First-principles data

NbW3Mo8 [Cmmm], (010) surface, 4.7 Å film
functional: vdW-DF
density of states within about 0.2 eV of the Fermi energy: 1.673 states/eV per atom

BeCu2SiSe4 [Amm2]
functional: r2SCAN
density of states within about 0.4 eV of the Fermi energy: 0.153 states/eV per atom

SrGe2P2 [R-3m], sheet, 2 layers
functional: rev-vdW-DF2
conduction band minimum below the vacuum level: 3.9 eV

ZrMo2SiC4 [P3m1], (11-20)-oriented surface, 3.4 Å film
functional: r2SCAN
density of states within about 0.2 eV of the Fermi energy: 0.591 states/eV per atom

La2ZnPtO6 [P21/c], (010)-oriented surface, 5.7 Å film
functional: vdW-DF
work function φ: 5.0 eV

Na2NiO2 [Cmc21]
functional: PBEsol
theoretical largest energy gap near the Fermi level: 0.829 eV
theoretical highest occupied to lowest unoccupied eigenvalue gap: 0.829 eV

La3Ga3Al [P-1], neutral La vacancy (next to 2 Al, 6 Ga and 4 La), 28-atom cell
functional: r2SCAN+SOC
density of states within about 0.4 eV of the Fermi energy: 0.607 states/eV per atom

CdPSe2S, Sb_{Se} in a sheet, 1 in 12
functional: r2SCAN
a-axis length: 6.375 angstrom
b: 11.37 angstrom
distance between the outermost atomic planes: 3.950 angstrom
d_avg (doped site to nearest atom): 2.498 angstrom
relative change in area per atom: 0.279 %

Sr2Cu4GeAs3 [P-4m2], v_{Cu} (q = 0) (site 3 of 3), 30-atom cell
functional: r2SCAN
mean radial shift ⟨Δr⟩ of the defect's first neighbours (negative if inward): 0.000 angstrom
maximum atomic displacement in the host lattice: 0.079 angstrom

Ga8TeSe5S2 [P3m1], v_{S} (q = 0) (site 2 of 2), 48-atom cell, from the pure elements
functional: r2SCAN+D3(BJ)
E_form: 3.8 eV

Nb6W [C2/m]
functional: PET-OMAD-S (machine-learned potential)
atomic volume: 17 Å3/atom

TaPO5 [P4/nmm], O_{i} (q = 0), 28-atom cell
functional: r2SCAN
maximum atomic displacement in the host lattice: 0.702 angstrom